Calculated properties

[PBEsol on r²SCAN+rVV10 geometries] a shorted capacitor of tetragonal (P4mm) PbTiO3 (001) between Cr(001) electrodes, 16 cation planes thick, ending in TiO2 below and PbO above, bcc Cr strained to fit the film, abrupt single-domain model, at the top electrode (remark: the same calculation in r2SCAN+rVV10 missed its lab check; carriers spilled into the film in r2SCAN+rVV10, so barriers and fields reflect a pinned band edge, not the interface; sensitive to the k-mesh; includes any change in the interface's bonding): switching-induced shift of the electron injection barrier (P away from minus toward the electrode) = 0.02 eV
[RPBE on r²SCAN+rVV10 geometries] shorted capacitor of polar (Pca21) Hf0.5Zr0.5O2 (001) on Ti-ended TiN(111) and under Ta(110), 8 cation planes thick, ordered alloy, rock-salt TiN and bcc Ta strained to fit the film, abrupt single-domain model, polarization counted from cubic fluorite, at the bottom electrode (remark: the same calculation in r2SCAN+rVV10 missed its lab check; includes any change in the interface's bonding): switching-induced shift of the electron injection barrier (P away from minus toward the electrode) = 0.54 eV
[RPBE on r²SCAN+rVV10 geometries] ferroelectric orthorhombic (Pca2_1) HfO₂(001) sandwiched between short-circuited Si-terminated CoSi₂(001) electrodes, idealized single-domain stack with sharp interfaces, film of 8 cation planes, its in-plane lattice imposed on CoSi₂ (CaF2 prototype), polarization taken as the change from cubic fluorite (remark: the same calculation in r2SCAN+rVV10 missed its lab check; the electrode is strained by up to 5.6%; includes any change in the interface's bonding): switching-induced shift of the electron injection barrier (P away from minus toward the electrode) = 0.02 eV
[RPBE on r²SCAN+rVV10 geometries] (0001)-oriented wurtzite Al₀.₇₅Y₀.₂₅N between shorted (110)-oriented molybdenum electrodes, N = 8 cation planes, ordered supercell with zigzag chains of the less abundant cation, bcc Mo adapted to the film's in-plane lattice, single domain (remark: the same calculation in r2SCAN+rVV10 missed its lab check; the electrode is strained by up to 5.1%; an interface reacted; includes any change in the interface's bonding): switching-induced shift of the electron injection barrier (P away from minus toward the electrode) = -0.70 eV
[TASK on r²SCAN+rVV10 geometries] a shorted capacitor of polar (Pca21) Hf0.5Zr0.5O2 (001) between Ti-ended TiN(111) electrodes, 8 cation planes thick, ordered alloy, rock-salt TiN strained to fit the film, abrupt single-domain model, polarization counted from cubic fluorite (remark: the same calculation in r2SCAN+rVV10 missed its lab check; includes any change in the interface's bonding): switching-induced shift of the electron injection barrier (P away from minus toward the electrode) = 0.64 eV
[PBEsol on r²SCAN+rVV10 geometries] a shorted capacitor of wurtzite Al0.67Sc0.33N (0001) on Pt(111) and under Ti(0001), 8 cation planes thick, ordered alloy with zigzag chains of the rarer cation, fcc Pt and hcp Ti strained to fit the film, single domain, at the bottom electrode (remark: the same calculation in r2SCAN+rVV10 missed its lab check; an electrode reconstructed; an interface reacted; includes any change in the interface's bonding): switching-induced shift of the electron injection barrier (P away from minus toward the electrode) = -0.75 eV
[LDA on r²SCAN+rVV10 geometries] (0001)-oriented wurtzite Al₀.₆₇Sc₀.₃₃N between shorted (110)-oriented molybdenum electrodes, 8 cation planes thick, ordered alloy with zigzag chains of the rarer cation, bcc Mo strained to fit the film, single domain, with 1/3 F added for each outermost cation at its top interface, at the bottom electrode (remark: the same calculation in r2SCAN+rVV10 missed its lab check; an interface reacted; includes any change in the interface's bonding): switching-induced shift of the electron injection barrier (P away from minus toward the electrode) = -0.33 eV
[RPBE on r²SCAN+rVV10 geometries] TaC/o-HfO₂/TaC stack in short circuit ((001)-oriented Pca2_1 film, C-terminated (111) electrodes), 8 cation planes thick, rock-salt TaC strained to fit the film, single domain, polarization counted from cubic fluorite (remark: the same calculation in r2SCAN+rVV10 missed its lab check; an electrode reconstructed; an interface reacted; includes any change in the interface's bonding): switching-induced shift of the electron injection barrier (P away from minus toward the electrode) = -0.87 eV